First-principles data

MgO, oxygen-site nitrogen complexed with oxygen-site nitrogen, charge +3, spin 1/2, about C2v symmetry, nucleus: N with 1 N at 1.19 Å and 4 Mg at 1.98 to 2.51 Å, part of the defect, 1.19 Å from the atom with the most spin by r²SCAN on HSE06 geometries (remark: in a test radical the isotropic part was over 25% off the all-electron value) → isotropic ¹⁴N hyperfine coupling a 15.1 MHz, axial ¹⁴N hyperfine coupling b (A∥ = a + 2b) 25.5 MHz